First-principles data

r2SCAN+rVV10 predicts that an F atom (bonded to C, and to Ta of the surface) of intact adsorbed hexafluorobutadiene on distorted, bare (100) slab of cubic TaN (surface concentration Γ = 0.65 nm⁻²) (remark: the thin slab distorts; the surface is metastable, as it has a lower form; at best metastable, as a reacted form is lower) has a F-C bond distance of 1.47 Å, a F(adsorbate)-Ta(surface) bond distance of 2.45 Å and a height z (z = 0 at the top heavy atom of the adsorbate-free surface) of 1.5 Å.
r2SCAN+rVV10 gives an F atom (in C5HF6O2; bonded to C; one of 5 alike) of reacted hexafluoroacetylacetone (enol) (split into C5HF6O2 (on Y) and H (on O)) on clean (111) facet of bixbyite-structured Y2O3 (surface concentration Γ = 0.52 nm⁻²) (remark: other products may be lower) a F-C bond distance of 1.33 Å and a height z (z = 0 at the top heavy atom of the adsorbate-free surface) of 3.7 Å.
r2SCAN+rVV10 gives an F atom (in C2F3O2; bonded to C; one of 3 alike) of the adsorbed product of the step OH* + CF3COOH → O2CCF3* + H2O on hydroxylated bixbyite In2O3(111), with 3.4 bridging OH per nm² (coverage 0.56 per nm²) (remark: the product may have lower forms) a F-C bond distance of 1.33 Å and a height z (z = 0 at the top heavy atom of the adsorbate-free surface) of 2.5 Å.